An O atom (bonded to 2 In and 2 Zn; 3.70 Å from the defect) at an O vacancy holding one H (charge -1; as H on metal; the missing O was bonded to 3 In; nearest metals In at 1.6 Å, In at 2.1 Å, In at 2.2 Å, Ga at 2.9 Å and Ga at 3.5 Å) in amorphous InGaZnO4 (cooled at 3 K/ps) was studied in r²SCAN (remark: not checked against measurements; a learned potential made the glass; metals trap two of the electrons, and in HSE06 such forms are almost never as stable as charge +1; without the cell's charged background, about 0.2 eV higher per unit of positive charge; with the core hole its sign may differ), where its initial-state O 1s binding-energy shift (relative to its element's mean in the defect-free film) equals -0.53 eV and its initial-state O 1s binding-energy shift (relative to the same atom without the defect) equals -0.33 eV.